crystal & theory & remark & DC dielectric constant \\
\hline
a-Sb$_{40}$S$_{50}$Se$_{10}$ & r²SCAN & a learned potential made the glass & 23.3 \\
a-Ge$_{32}$As$_{16}$Te$_{40}$Se$_{12}$ & r²SCAN & a learned potential made the glass & 19.0 \\
a-Si$_{0.52}$La$_{0.4}$Zr$_{0.08}$O$_{1.494}$N$_{0.204}$ & r²SCAN & a learned potential made the glass & 14.1 \\
amorphous 40ZrO$_{2}$-28.6HfO$_{2}$-14.3La$_{2}$O$_{3}$-17.1TiO$_{2}$ (mol%) & r²SCAN & a learned potential made the glass & 22.9 \\
amorphous N31B28H22Si19 at 2.561 g/cm³ & r²SCAN & a learned potential made the glass & 11.2 \\
amorphous La44Si36Pb20 oxide & r²SCAN & a learned potential made the glass & 16.9 \\
amorphous 50ZnO-20WO$_{3}$-15GeO$_{2}$-15SiO$_{2}$ (mol%) & r²SCAN & a learned potential made the glass & 10.4 \\
a-Si$_{0.67}$Al$_{0.33}$O$_{1.335}$N$_{0.334}$ & r²SCAN & a learned potential made the glass & 6.10 \\